First-principles data

Ti4 cluster adsorbed on the clean (-111) surface of monoclinic HfO2, minimum-energy piled-up or vertical arrangement by r2SCAN+rVV10 => minimum Ti–Ti distance within the cluster 2.40 angstrom, d_min(O_surf) 2.00 angstrom, Bader charge transfer from the cluster to the support (positive when the cluster loses electrons) 1.39 e, net Hirshfeld spin moment of the cluster 2.1 μB, binding energy of the cluster to the surface, relative to the free cluster in the same frozen geometry (positive if bound) 7.89 eV
the aqueous cleavage of the Si-Si bond of SiF3-Si(SiH3)2GeH3 (a cluster model of SiGe) by OH⁻, 3 further explicit waters, etchant at 1 mol/L, associative path by r2SCAN-D4/SMD//B3LYP-D4 (remark: this method missed its lab check; no saddle was found, so a constrained structure stands in for it) => free energy of TS1 (Si–O formation with H transfer) relative to the isolated reactants at 25 °C 36.2 kJ/mol
rutile GeO2 [P4_2/mnm, #136], substitutional gallium impurity at the germanium site (GaGe) by DD-RSH-CAM (remark: a charge may not be stable; the host's gap may be too wide; this method missed its lab check) => donor level (+/0) above E_v 1.23 eV, donor level (+/0) below E_c 3.97 eV
SiO2/4H-SiC(11-20) interface, O atom (bonded to 3 Si at 1.84 to 1.86 Å; 0.3 Å from the defect's centre; 2.5 Å into the 4H-SiC from the interface) at a C vacancy (charge +2; 2.2 Å into the 4H-SiC from the interface) in a stack by HSE06 (remark: one small model of the interface; atoms move off their sites) => net charge on O from ground-state IAO population analysis -0.78 e
NbSi2 [P6_222, #180], Ta_{i} diffusion by r2SCAN => transition-state tantalum magnetic moment 0 μB, relaxation volume at the saddle point 24.2 Å^3, shortest Ta–Si separation in the transition-state geometry 2.40 angstrom, shortest Ta–Nb separation in the transition-state geometry 2.56 angstrom
ZnF2(101), reaction Zn* + 2 F* + 2 Sn(acac)2(g) → Zn vacancy + Zn(acac)2(g) + 2 SnF(acac)(g) at a top Zn atom (originally bonded to 5 F), surface unit cell of 1.32 nm² by rev-vdW-DF2//r2SCAN+rVV10 (remark: r2SCAN+rVV10 missed its lab check on which materials etch) => energy change of the overall reaction per etched atom 1.68 eV
amorphous In-Zn oxide (In:Zn = 5:1), O atom (bonded to 4 In; 3.04 Å from the defect) at an O vacancy (charge +2; the missing O was bonded to 3 In; nearest metals In at 1.9 Å, In at 2.1 Å, In at 3.0 Å, In at 3.6 Å and In at 3.7 Å) by LAK on r2SCAN geometries (remark: such values missed their lab check; a learned potential made the glass; includes a lasting rearrangement of the glass; the sign means little, as η is near 1) => ¹⁷O NMR quadrupolar coupling parameter C_Q -2.92 MHz
MoOCl4/CoSi2(111), clean surface, Si-Co-Si trilayer termination, molecular adsorption, coverage 0.91 nm⁻² by r2SCAN+rVV10 (remark: partly dissociated, with a bond stretched by over 18%; at best metastable, as a reacted form is lower in r2SCAN+rVV10) => shortest adsorbate–surface Mo–Co distance 2.82 angstrom, shortest adsorbate–surface Mo–Si distance 2.61 angstrom, shortest adsorbate–surface Cl–Co distance 2.36 angstrom, shortest adsorbate–surface Cl–Si distance 2.23 angstrom, shortest adsorbate–surface O–Si distance 1.66 angstrom, largest change in d(Mo–Cl) from the free to the adsorbed molecule 0.554 angstrom
the gas-phase protolysis RuO(NH2)F3 + NH3 → RuO(NH2)2F2 + HF by PBE0-D3(BJ)//ωB97X-D3(BJ) (remark: the same calculation in ωB97M-V missed its lab check on activation energies) => ΔH‡ (298 K, singlet path, vs. separated reactants) -27.3 kJ/mol
alpha-Bi2Se3, substitutional sodium impurity at the bismuth site (NaBi) by r2SCAN+rVV10 with HSE06 band edges + a hydrogenic model with r2SCAN's band mass (remark: spin-orbit coupling matters here, and is left out; this method missed its lab check) => acceptor level (0/-) above E_v 0.00 eV, acceptor level (0/-) below E_c 0.81 eV, double acceptor level (-/2-) above E_v 0.01 eV, double acceptor level (-/2-) below E_c 0.80 eV
the aqueous equilibrium [Ba(C2H6O7P2)(H2O)7] ⇌ [Ba(C2H5O7P2)(H2O)6]⁻ + H2O + H⁺, ligand, in any protonation state: 1-hydroxyethane-1,1-diphosphonate by PBE0-D3(BJ)/SMD//B3LYP-D4 with 12 explicit outer waters (remark: the same calculation in ωB97M-V/SMD missed its lab check; the method's mean absolute error on like measurements is 2.2 log units) => pKa value at 25 °C 9.7
adsorbed layer of P atoms on Al/Ru-terminated RuAl(110), 1.01 nm² surface supercell by rev-vdW-DF2 => work function at a coverage of 7.9 per nm² 5.34 eV, average net Bader charge on each adsorbate at 7.9 nm^-2 -0.32 e, work function at a coverage of 9.9 per nm² 5.47 eV, average net Bader charge on each adsorbate at 9.9 nm^-2 -0.30 e, work function at a coverage of 11.8 per nm² 5.10 eV, average net Bader charge on each adsorbate at 11.8 nm^-2 -0.27 e
the reaction Hf(HCl)(NH2)Cl2* → Hf(NH2)Cl2* + HCl* on Hf/N-terminated HfN(100) by RPBE//rev-vdW-DF2 (remark: freeing the products takes more than this barrier; a reactant or product has no intact minimum; further bonds break past the saddle) => activation barrier relative to the adsorbed reactant 0.22 eV
gas-phase protolysis Ti(N(CH3)2)3Cp + N2H4 → Ti(N(CH3)2)3(NH2NH) + CpH by ωB97M-V//ωB97X-D3(BJ) => transmission coefficient κ (Eckart tunneling, highest TS, 100 °C) 4.9, transmission coefficient κ (Eckart tunneling, highest TS, 200 °C) 2.5, transmission coefficient κ (Eckart tunneling, highest TS, 300 °C) 1.9, transmission coefficient κ (Eckart tunneling, highest TS, 400 °C) 1.6
V2AlC [P6_3/mmc, #194], O_{i} diffusion, along the fastest diffusion direction, in the (001) plane by r2SCAN+rVV10 + harmonic transition-state theory on rescaled r2SCAN geometries and vibrations (remark: not checked against measurements; one saddle of the network is mostly a move of host atoms, with an assumed prefactor) => log10 of the diffusion coefficient in m²/s at 100 °C -35.2, log10 of the diffusion coefficient in m²/s at 400 °C -22.2, log10 of the diffusion coefficient in m²/s at 800 °C -16.1, activation energy for diffusion from the Arrhenius slope at 400 °C 2.17 eV, common logarithm of the diffusion frequency factor D₀ in m²/s at 400 °C -6.0
wet-etch reaction in which aqueous F⁻ breaks the Si-Si bond of silicon modeled as a Si(SiH3)(OH)2-SiH3 cluster, 4 added explicit waters, c(etchant) = 1 mol/L, along the associative path by ωB97M-V/C-PCM//B3LYP-D4 (remark: this method missed its lab check; the change with temperature is unreliable) => log₁₀(k_TST/s⁻¹) per bond (80 °C, [etchant] = 1 M) 5.9